DFT results

Ag at the Ru(0001)/bcc Ta(110) coincidence interface, one solute atom per 0.76 nm², matched at 6:5 surface cells, rotated by 19.5°, Ta strained by 0.2% and -1.8% | RPBE (remark: the same calculation in r2SCAN missed its lab check; an idealized interface, with no sites tried inside the Ta; the conductor would break within itself first) | Rice-Wang change in work of separation per solute atom, solute on the Ta fracture surface (negative if embrittling) -1.96 eV
the aqueous oxidation of the Si-C bond of Si(OSiH3)(OH)2-CH3 (a cluster model of a low-k organosilicate) by H2O2, 3 further explicit waters, etchant at 1 mol/L, multistep oxidation | ωB97M-V/SMD//B3LYP-D4 (remark: this method missed its lab check; probably too high, as this functional overestimates saddles with a long O-O bond) | maximum Gibbs energy rise from the reactants or any minimum to a later transition state at 25 °C 170.5 kJ/mol | common logarithm of the transition-state theory (TST) rate per bond per second in 1 molar etchant at 25 °C -17.1 | log k2 (Eyring, per bond, k2 in M⁻¹ s⁻¹, 25 °C, infinite dilution) -17.1
β-Si3N4(0001) slab with 6.0 NH2 and 6.0 NH surface sites per nm², reaction N-Ti(NMe2)3* + N2H4 → N-Ti(NMe2)2(NHNH2)* + HNMe2 (co-reactant's ligand exchange; following N-H* + Ti(NMe2)4 → N-Ti(NMe2)3* + HNMe2; the grafted Ti is bonded to one NH of the surface), 1.50 nm² cell | rev-vdW-DF2//r2SCAN+rVV10 (remark: r2SCAN+rVV10 missed its lab check on barriers) | forward barrier from the adsorbed state 0.91 eV | ΔETS (vs. separated reactants) 0.31 eV | transition-state energy relative to the adsorbed products 0.26 eV | overall barrier for reaction and desorption, taken as the largest uphill energy difference from any earlier to any later state 0.91 eV
α-cristobalite SiO2(101) with 4.9 single silanols per nm², reaction O-Si(NCO)3* + NH3 → O-Si(NCO)2(NH2)* + HNCO (co-reactant's ligand exchange; following O-H* + Si(NCO)4 → O-Si(NCO)3* + HNCO; the grafted Si is bonded to one O of the surface), 1.63 nm² cell | rev-vdW-DF2//r2SCAN+rVV10 (remark: r2SCAN+rVV10 missed its lab check on barriers; other bonds change too; the reference surface relaxed to a lower form) | forward barrier from the adsorbed state 1.02 eV | ΔETS (vs. separated reactants) 0.29 eV | transition-state energy relative to the adsorbed products 0.60 eV | overall barrier for reaction and desorption, taken as the largest uphill energy difference from any earlier to any later state 1.04 eV
individual Cr atom on an uncovered AlN(10-10) substrate | transition-state theory on PBEsol with r2SCAN+rVV10's prefactor (remark: the same calculation in r2SCAN+rVV10 missed its lab check on barriers; assumes that the spin changes freely along the path; the prefactor is assumed, and may be tenfold off) | Γ_hop per path in the easiest direction at 25 °C 2.4e+09 s⁻¹ | Γ_hop per path in the easiest direction at 100 °C 1.3e+10 s⁻¹ | Γ_hop per path in the easiest direction at 250 °C 8.4e+10 s⁻¹ | Γ_hop per path in the easiest direction at 400 °C 2.4e+11 s⁻¹
α-Al2O3 (0001) (hydroxylated, bridging OH: 15.3 nm⁻²), O atom (in H2HfO2; bonded to H and Hf; one of 2 alike) of the adsorbed product of the step O-H* + O-Hf(OH)3* → (O)2Hf(OH)2* + H2O (earlier: HfCl4 binds at O-H and loses Cl as HCl, then H2O replaces the grafted group's Cl with OH, releasing HCl (three times)), coverage 0.73 per nm² | HSE06 ΔSCF on r2SCAN+rVV10 geometries (remark: its lab check passed, but had no case like this; the product may have lower forms) | binding energy offset of the oxygen 1s photoemission peak from the substrate's own peak 1.44 eV
Nb (No. 229), fluorine interstitial migration | r2SCAN meta-GGA (remark: not checked against measurements) | classical energy barrier to three-dimensional migration (no ZPE) 0.58 eV | 3D migration energy barrier Em with zero-point correction 0.57 eV
silicon dangling bond back-bonded to three silicon atoms near the interface of HfSiO4 with Si(001), 0.5 Å into the Si from interface 2, the lower (001) face of Si against HfSiO4, total charge +1, reaction: Si-H → bare Si + H in a nearby bond | HISS (remark: one path at one site in one model; the same calculation in HSE06 missed its lab check) | reverse barrier 0.66 eV
Se-for-N substitution at a dangling-bond N back-bonded to two Si, near the Si3N4/GaN interface on the polar faces, 5.4 Å into the amorphous Si3N4 from interface 1, the Ga face, (0001), of GaN against Si3N4 | HSE06 hybrid DFT (remark: one site in one model) | net spin magnetic moment in charge state 0 0.00 μB | shortest bond length of the Se atom, to Si, charge state 0 2.188 angstrom | IAO charge of the Se atom, charge state 0 -0.35 e
wurtzite GaN (No. 186), lithium–manganese complex (Li(Ga)–Mn(Ga)), charge -2, spin 2, about Cs symmetry, nucleus: Li with 4 N at 2.02 to 2.16 Å, part of the defect, 3.07 Å from the atom with the most spin | r2SCAN on HSE06 geometries | isotropic HFCC of ⁷Li 0.13 MHz | dipolar HFCC A_dip of ⁷Li (A∥ = A_iso + 2A_dip) 1.01 MHz | ⁷Li quadrupole coupling constant (QCC) -0.10 MHz | spin density integrated over the atom's Voronoi cell 0.000 electrons
an extra Mo atom in amorphous Al2SiO5, charge 0, mean over cells | HSE06 on r2SCAN geometries (remark: not checked against measurements; a learned potential made the glass; an electronic state is unsure; may be too low, as a lower state was found; a lower path may be missing) | diffusion barrier for 10 Å of travel starting at the global-minimum site 2.19 eV
incoming Cl atom adsorbed on Rh(211) with 3.7 P per nm² already on the surface, 1.07 nm² cell | rev-vdW-DF2 | net QTAIM charge on the adsorbate -0.39 e | adsorption-induced work function change 0.12 eV | maximum harmonic vibrational wavenumber of the adsorbate 258 1/cm
saddle point for the gas-phase WOCl4 + PH3 → WO(PH2)Cl3 + HCl protonolysis reaction, singlet path | ωB97X-D3(BJ) | magnitude of the imaginary vibrational frequency 922 1/cm | q_Hirshfeld (first reactant fragment) -0.14 e
a-In–Ga–Zn–O with cation ratio In:Ga:Zn = 2:1:2, In atom (bonded to 4 O; to 5 O without the defect; 2.61 Å from the defect) at an O vacancy (charge +2; the missing O was bonded to 1 In, 1 Ga and 1 Zn; nearest metals Ga at 1.9 Å, Zn at 2.0 Å, In at 2.6 Å, Ga at 3.3 Å and Ga at 3.3 Å) | r2SCAN meta-GGA (remark: such values missed their lab check, which had only other elements; a learned potential made the glass; includes a lasting rearrangement of the glass) | ¹¹⁵In NQCC (C_Q) 270 MHz | ηQ 0.17
ordered Hf0.5Zr0.5O2 (No. 7), magnesium–tantalum complex (Mg(Hf)–Ta(Hf)), polar orthorhombic phase, Hf and Zr in alternate (001) planes, charge 0, spin 1/2, about C1 symmetry, nucleus: Ta with 7 O at 1.87 to 2.26 Å, part of the defect, 3.76 Å from the atom with the most spin | r2SCAN on HSE06 geometries | spin density integrated over the atom's Voronoi cell 0.000 electrons
Pt on S's site in free-standing monolayer 1T-SnS2 | rev-vdW-DF2 (remark: a further charge may be stable) | equilibrium charge state at midgap 0.00 e
hydroxylated wurtzite ZnO(0001), with 5.6 bridging OH per nm², reaction O-H* + InCp → O-In* + CpH (first ligand exchange), 1.08 nm² cell | transition-state theory on RPBE//r2SCAN+rVV10 (remark: r2SCAN+rVV10 missed its lab check on barriers; the polar slab has an unscreened field) | log10 of the rate in s⁻¹ per unoccupied site for gas-phase reactant at 1 Torr crossing the barrier at 300 °C -3.6 | log10 of the rate in s⁻¹ per unoccupied site for gas-phase reactant at 1 Torr crossing the barrier at 400 °C -2.8 | log10 k (s⁻¹) for barrier crossing from the adsorbed state, 100 °C -1.7 | log10 k (s⁻¹) for barrier crossing from the adsorbed state, 200 °C 1.3 | log10 k (s⁻¹) for barrier crossing from the adsorbed state, 300 °C 3.3 | log10 k (s⁻¹) for barrier crossing from the adsorbed state, 400 °C 4.6
Al vacancy near the Si3N4/polar-Al0.25Ga0.75N interfaces, 5.8 Å into the Al0.25Ga0.75N from interface 1, the metal face, (0001), of Al0.25Ga0.75N against Si3N4, at a site bonded to 4 N | HISS (remark: one site in one model; a metastable level in HSE06; a broken-symmetry spin state; the same calculation in HSE06 missed its lab check) | (+1/0) charge transition level above the VBM of Al0.25Ga0.75N 1.48 eV
Al2MgO4 spinel (No. 227), interstitial cobalt atom | HSE06 hybrid DFT (remark: a lower state may be missing; less sure for a partly filled d or f shell; the host's gap may be too narrow; this method missed its lab check) | (0/-) defect level above the top of the valence band 6.72 eV | (0/-) defect level below the bottom of the conduction band 0.46 eV
a-In–Ga–Zn–O with cation ratio In:Ga:Zn = 1:1:2, O atom (bonded to 1 Ga and 3 Zn; 2.56 Å from the defect) at an O vacancy holding two H (charge 0; as two H on metals; the missing O was bonded to 2 In and 2 Zn; nearest metals Zn at 1.8 Å, In at 2.2 Å, In at 2.4 Å, Zn at 2.6 Å and Ga at 3.3 Å) | HSE06 on r2SCAN geometries (remark: such values missed their lab check; a learned potential made the glass) | NQCC C_Q for ¹⁷O 2.44 MHz
baddeleyite (O2Zr), manganese on the zirconium site, net spin 4 μB at charge +1 and 3 μB at charge 0 | HSE06 + one-dimensional multiphonon theory (remark: the spin is unsure; the host also self-traps holes; from an extrapolated curve; near or past the s-wave limit, so it only shows fast capture; such values missed their lab check badly, and real capture can be far faster) | σp (direct multiphonon, 300 K, q = 0) 1.3e-14 cm² | σp (direct multiphonon, 150 K, q = 0) 1.5e-14 cm² | σp (direct multiphonon, 450 K, q = 0) 1.1e-14 cm² | hole trapping coefficient at 300 K via direct multiphonon emission, trap charge state 0 prior to capture 8.1e-08 cm³/s | Ea(σp) near 300 K, q = 0 before capture -0.01 eV
BaF2 (No. 225), fluorite-type structure, in shear on (001) along [100], other stresses relaxed | r2SCAN meta-GGA | relative volume change at 21% shear strain 0.3 % | relative volume change at 24.5% shear strain 0.4 % | relative volume change at 28% shear strain 0.4 %
Ge(100)-(2×1), with one OH and one H on each dimer, and every OH on the same side of the row, C atom (in C5H2F6O2; bonded to 2 C and O) of reacted hexafluoroacetylacetone (enol) (turned into C5H3F6O3 (with OH from the slab, on Ge)), coverage 0.78 per nm² | r2SCAN on r2SCAN+rVV10 geometries (remark: other products may be lower) | C Bader charge (ground state) 0.61 e
Si on Ta's site in amorphous TaB2, mean over sites | r2SCAN meta-GGA (remark: not checked against measurements; a learned potential made the glass; sites were chosen for an easy hop of the host's atom) | vacancy binding energy, Eb, with a neighbouring Ta vacancy (positive if attractive) 0.18 eV | Em (hop into adjacent Ta vacancy) 0.58 eV